First-principles data

monoclinic BaCu4P2 in C2/m, Se_{P}, 1 in 10 by PET-MAD-S 1.6 (machine-learned potential) -> substitutional energy -0.35 eV
monoclinic S5Se5Ta2W3 in Cm, P_{Se} (site 1 of 5), 1 in 15 by rVV10 -> substitutional energy 1.08 eV
CuGaSiSe4 in I-4, Zn substituting for Ga, 1 in 5 by PBEsol -> substitutional energy 0.61 eV
triclinic MnSe4TiV in P1, Hf_{Ti}, 1 in 4 by PBEsol (remark: doubtful: it relaxed to a cell whose proportions differ from the given one's by over 8%) -> substitutional energy -0.18 eV
monoclinic CoNi4Si10 in C2/m, Ge_{Si} (site 1 of 5), 1 in 30 by PET-OMat-S (machine-learned potential) -> substitutional energy 0.45 eV
epsilon-InSe in P-6m2, Cd substituting for Se (site 1 of 2), 1 in 16 by HSE06+D3(BJ) (remark: doubtful) -> substitutional energy 3.03 eV
CaRh6As4 in P-6m2, Zn substituting for As (9-fold site), 1 in 12 by SG4 (remark: doubtful: it includes the strain energy of another functional's geometry) -> substitutional energy 1.10 eV
trigonal CaO6TeZr in P312, S_{O}, 1 in 18 by HSE06 -> substitutional energy 2.92 eV
eta-Cu2OTi4, B_{O}, 1 in 4 by PBEsol -> substitutional energy 5.24 eV
Sb2AsS2 in C2/m, Pt substituting for Sb (3-fold site), 1 in 12 by LDA (remark: doubtful: it includes the strain energy of another functional's geometry) -> substitutional energy 0.80 eV
tetragonal ordered Sn0.1875Si0.3125Ge0.5 in I-4, Ga_{Si} (site 2 of 3), 1 in 10 by MACE-MPA-0 (machine-learned potential) -> substitutional energy -0.15 eV
GaRhSe3, Zn_{Ga} in a sheet, 1 in 4 by vdW-DF2 (remark: doubtful: it includes the strain energy of another functional's geometry) -> substitutional energy 0.41 eV
cubic AgLaPt4 in F-43m, Cd_{Ag}, 1 in 4 by PBEsol -> substitutional energy -0.69 eV
trigonal Pt2S8Se2Sn3 in P3m1, As_{S} (site 5 of 8), 1 in 24 by optB88-vdW (remark: doubtful: it includes the strain energy of another functional's geometry) -> substitutional energy 0.76 eV
trigonal Rh3Zn2Zr in P-3m1, vanadium substitutional on Zr, 1 in 6 by PET-OMat-S (machine-learned potential) -> substitutional energy 1.21 eV
tetragonal Hf2Si (dihafnium silicide) in I4/mcm, Mg_{Si}, 1 in 8 by MACE-MPA-0 (machine-learned potential) -> substitutional energy 3.40 eV